Calculations on gaseous MoO2Cl2(OMe2) (name: dichloro(dimethyl ether)dioxomolybdenum) with G0W0@ωB97X-D3(BJ)//ωB97X-D3(BJ) (remark: not checked against measurements) yield a binding energy of the occupied level numbered 19 from the HOMO, degenerate sets counted once of 24.4 eV, a binding energy of the occupied level numbered 20 from the HOMO, degenerate sets counted once of 24.9 eV, a binding energy of the occupied level numbered 21 from the HOMO, degenerate sets counted once of 28.5 eV and a binding energy of the occupied level numbered 22 from the HOMO, degenerate sets counted once of 33.1 eV.
With G0W0@ωB97X-D3(BJ)//ωB97X-D3(BJ), we obtain for gaseous Ru(CO)3(NMe3) (name: tricarbonyl(trimethylamine)ruthenium) (remark: not checked against measurements) a binding energy of the occupied level numbered 19 from the HOMO, degenerate sets counted once of 33.6 eV.